DFT results

NbWAl10 in R-3 / TPSS / N(E) within ~0.4 eV of EF: 0.215 states/eV per atom
CsCl-type HgMn in Pm-3m, no. 221 / BLYP / N(E) within ~0.4 eV of EF: 0.628 states/eV per atom / maximum atom-resolved spin moment: 3.842 Bohr magnetons; vs lab value: ordered moment = 3.7 μB (powder, for Mn, neutron diffraction)
Ge2Si5C5 in Cm, no. 8 / DFT (LDA) / N(E) within ~0.4 eV of EF: 0.131 states/eV per atom
TaMo3Se8 (tantalum molybdenum selenide) in Imm2, no. 44, (010) in-plane biaxial strain of -1% / PBE+D3(BJ) (remark: doubtful) / N(E) within ~0.4 eV of EF: 0.281 states/eV per atom